{"formula": "Ag5Cu3", "sg": "P4/mmm", "xc": "PET-MAD-S 1.6 (machine-learned potential)", "lowest optical phonon at the zone centre (negative if imaginary) [cm⁻¹]": 49.56}
{"formula": "rhombohedral Al3Ir3Si", "sg": "No. 166", "case": "on the lattice of Co3Al3Si", "xc": "PBEsol+SOC", "theoretical band gap [eV]": 0.00}
{"formula": "orthorhombic Hf2Mg2SbAs", "sg": "No. 63", "case": "+0.5% biaxial strain in the (001) plane", "xc": "PET-OMat-S (machine-learned potential)", "energy relative to the unstrained cell [meV/atom]": 0.506, "mean in-plane stress, positive in tension [GPa]": 0.741}
{"formula": "orthorhombic ordered PbSe0.8Te0.2", "sg": "No. 71", "xc": "r²SCAN", "lattice constant a [Å]": 4.415, "lattice constant b [Å]": 6.266, "lattice constant c [Å]": 22.09, "density [g/cm³]": 8.040, "mean distance to the nearest neighbour [Å]": 3.090}
{"formula": "cubic SnV", "sg": "No. 198", "xc": "BEEF-vdW", "formation energy [eV per atom]": 0.14}
{"formula": "V2Pt6B", "sg": "Fm-3m", "xc": "TPSS", "theoretical band gap [eV]": 0.00}
{"formula": "Ca5P8", "sg": "C2/m", "case": "-1% biaxial strain in the (001) plane", "xc": "HSE", "longest distance from P to its first shell of neighbours [Å]": 2.300, "strain normal to the (001) plane [%]": 0.533}
{"formula": "cubic InAg2Gd", "sg": "No. 225", "case": "+2.25% shear strain between [110] and [001]", "xc": "PET-OMat-S (machine-learned potential)", "energy relative to the unstrained cell [meV/atom]": 1.149, "shear stress [GPa]": 0.742}